DFT results

| Compound | Case | Method | Remark | Arrhenius activation energy of molecular desorption (250 °C) [eV] | Log10 of the rate constant of molecular desorption in s⁻¹ (150 °C) | Log10 of the rate constant of molecular desorption in s⁻¹ (250 °C) | Log10 of the rate constant of molecular desorption in s⁻¹ (350 °C) | Log10 of the rate constant of molecular desorption in s⁻¹ (450 °C) |
|---|---|---|---|---|---|---|---|---|
| aminated monoclinic HfO2(001), with 3.8 bridging NH2 and 3.8 bridging OH per nm² | MoOCl4 adsorbed, 1.06 nm² cell | transition-state theory on rev-vdW-DF2//r2SCAN+rVV10 | not checked against measurements; the slab has a lower form | 0.84 | 8.1 | 10.0 | 11.3 | 12.2 |